Calculations on PdSeS (space group P21/c) with r²SCAN (remark: doubtful: it includes the strain energy of another functional's geometry) yield a formation energy from the elements of -0.3 eV atom⁻¹. With HSE, we obtain for a (001)-oriented surface of Ba2TiO4 (barium titanium oxide) (space group I4/mmm) (6.7 Å thick layer) an ionisation energy of 4.2 eV. With revPBE, we obtain for P substituting for Te (next to 1 Hf and 2 Pt) in a sheet of HfPtSe3Te (25% P) (remark: doubtful) a work function Φ of 5.0 eV. Calculations on a neutral sulfur vacancy in ordered ZnS0.5Se0.5 (space group P-4m2) (vs. pure elements, 32 atoms/cell) with PBE+D3(BJ) (remark: doubtful: it includes the strain energy of another functional's geometry) yield a formation enthalpy of 3.8 eV. Calculations on a (110)-oriented surface of MnP-type NiSi (space group Pnma) (7.0 Å thick layer) with r2SCAN+rVV10 yield a specific surface energy of 2.4 J/m^2. With GGA-PBEsol, we obtain for V6SnSb (vanadium tin antimonide) (space group Pm-3) (remark: doubtful) an electronic DOS in a window of about ±0.4 eV centered on the Fermi energy of 0.970 states/eV per atom. With SevenNet-0 (machine-learned potential), we obtain for a (10-10)-oriented surface of wurtzite AlN (10.7 Å thick layer) a specific surface energy of 2.1 J/m^2. With GGA-PBE, we obtain for the (100) surface of HfTiO4 (space group I-4m2) (3.9 Å film) an ionisation energy of 7.2 eV. Calculations on aluminum incorporated on the silicon sublattice (5-fold site) in SrAuSi3 (strontium gold silicide) (space group I4mm) (1-in-15 replacement) with r²SCAN yield an a-axis lattice constant of 4.418 Å, a unit-cell parameter c of 10.03 Å, an average distance from the dopant site to its 5 nearest neighbors of 2.614 Å and a volume change per atom of 0.932 %. With r²SCAN, we obtain for a (110)-oriented surface of intermetallic Na3Bi (space group Fm-3m) (16.1 Å thick layer) a mean NN distance of 3.177 Å, a slab thickness d between the centres of the outermost atoms of 14.12 Å and a shortest nearest-neighbor distance of 3.109 Å. With DFT-LDA, we obtain for a (100)-oriented surface of MnPBr (space group Pca21) (5.8 Å thick layer) (remark: not the ground state) a max. atomic spin moment ms of 3.155 μB. With WC, we obtain for a (010)-oriented surface of intermetallic Fe3Co (space group Cmmm) (8.1 Å thick layer) a net magnetization of 2.4 Bohr magnetons per atom.